DFT results

[HSE06] tetragonal GaCu₂BTe₄ (I4̄), +1% uniaxial strain along [100], other dimensions held: computed bandgap energy = 1.56 eV
[HSE06] Cs2Rb2BeAsP (R3m), +1.5% biaxial strain in the (0001) plane: computed minimum direct band gap = 1.566 eV
[SCAN+rVV10] D022 NbAl3 (I4/mmm), -2.4% biaxial strain in the (110) plane: density of states within about 0.2 eV of the Fermi energy = 0.136 states/eV per atom, E(ε) − E(0) = 20.72 meV/atom, average in-plane normal stress (+ tensile, − compressive) = -9.157 GPa
[LDA] monoclinic Ba₄AsSe₂F (P2/m) (remark: doubtful): average electron effective mass = 0.35 m0
[r2SCAN] rhombohedral ordered Ba₀.₅Sr₀.₅SeO₃ (R3̄), +0.5% uniaxial strain along [1-100]: softest optical mode frequency at q = 0 (negative if unstable) = 72.14 1/cm, mean electronic dielectric constant ε∞ = 3.018, orientationally averaged refractive index in the long-wavelength limit = 1.737
[HSE06] MgHg2ZnS4 (R3m): computed bandgap energy = 1.55 eV
[r²SCAN+rVV10] cubic BiRhSe (P2₁3), at 10 GPa: V/N = 19.5 Å3/atom
[HSEsol] Gd3AlC (Pm-3m), -2.4% biaxial strain in the (001) plane: softest optical mode frequency at q = 0 (negative if unstable) = -149.4 1/cm
[GW (G₀W₀@HSE06)] rhombohedral InKCl₃ (R3), +0.5% biaxial strain in the (0001) plane: computed minimum direct band gap = 4.935 eV
[rVV10] Mo3S4Se2 (P3m1): formation energy from the elements = -0.60 eV per atom
[r2SCAN] BaZnO2 (Cmcm): formation energy from the elements = -2.26 eV per atom
[LDA] tetragonal AlIr₂Ti (I4/mmm): bulk modulus = 270 GPa